We ran one-shot HSE06 on r2SCAN+rVV10 orbitals and geometries on a free-standing (011) film of 8 cation layers cut from polar orthorhombic (Pca21) ZrO2 (polar axis c, at -3% biaxial strain, with 1 × (OH⁻ added on the positive face and H⁺ added on the negative face) per 36 Å² cell) (remark: not checked against measurements; the bare film is only metastable; it may have no barrier to the lower form; sensitive to the arrangement of H; only metastable) and found that its change in ionisation energy from the bare film (from the bulk band edge, mean of both faces) is -0.37 eV.
We ran r2SCAN+rVV10 on a vacuum-separated Hf0.5Zr0.5O2 (010) slab containing 6 cation planes and constructed from the non-centrosymmetric orthorhombic structure (space group Pca2_1) (polar axis along c, alternating Hf and Zr planes, 2 HCl adsorbed per 27 Å² surface cell on each side) (remark: not checked against measurements; the bare film is only metastable; sensitive to the arrangement of H) and found that its change in ionisation energy from the bare film (from the bulk band edge, mean of both faces) is 1.01 eV.
When a vacuum-separated HfO2 (100) slab containing 6 cation planes and constructed from the non-centrosymmetric orthorhombic structure (space group Pca2_1) (polar c axis, coverage of 1 NH3 per 25 Å² on each face) is calculated with r2SCAN+rVV10 (remark: not checked against measurements; the bare film is only metastable; sensitive to the arrangement of H), the change in ionisation energy from the bare film (from the bulk band edge, mean of both faces) is -1.91 eV.